Simulation summary

Rb$_{2}$SeCl$_{4}$IBr [I4mm] / PBEsol+D3(BJ)-ATM (remark: doubtful) / directional harmonic mean hole mass ⟨1/m$_{h}$*⟩⁻¹ 1.003 m0
rhombohedral NbHfPb2O6 [R3m] / SOGGA / density of electronic states g(E) within roughly 0.2 eV on either side of the Fermi level 0.417 states/eV per atom
MnIr$_{5}$ [Cmmm] / PBEsol / density of electronic states g(E) within roughly 0.2 eV on either side of the Fermi level 0.842 states/eV per atom / spin polarization near the Fermi level 23.20 % / arithmetic mean of the Voigt and Reuss shear moduli 223.5 GPa / isotropic Young's modulus in the Voigt–Reuss–Hill (VRH) scheme 550.4 GPa / highest spin moment of any atom 2.307 Bohr magnetons / Poisson's ratio (Hill) 0.231
CuGaBr4 [C2] / r2SCANh / mean atomic volume 29.9 Å³/atom